Computed values

1. VSeTe (P3m1, #156): TASK N(E) within ~0.2 eV of E_F 0.739 states/eV per atom, average v_F 2.004 10⁵ m/s, spin polarization near E_F 79.69 %, highest spin magnetic moment among all atomic sites 1.841 Bohr magnetons